compound & case & theory & remark & result \\
\hline
clean Si(001)-2×1 & band of the scissor of SiH2 bonded to C and Ge (one mode per cell) at the reacting site after the step SiH3CH3(g) → SiH2CH3* + H* (at neighbouring atoms of two dimers in one row (bare Ge and bare Ge)), 2.4 nm² cell & GGA-PBEsol & the product may have lower forms & harmonic wavenumber 887 cm-1 \\
SiO2(101) (α-cristobalite, 4.9 NH2/nm²) & band of the rock of CH3 bonded to N (mixed with the rock of CH3 bonded to C; the lower in wavenumber of 2 such; 5 modes per cell) at the reacting site after the step N-H* + Hf(NEtMe)4 → N-Hf(NEtMe)3* + HNEtMe, 1.6 nm² cell & GGA-PBEsol & such values missed their lab check in r2SCAN+rVV10; one of several forms of this termination; the product may have lower forms & harmonic wavenumber (intensity-weighted mean) 1062 cm-1 \\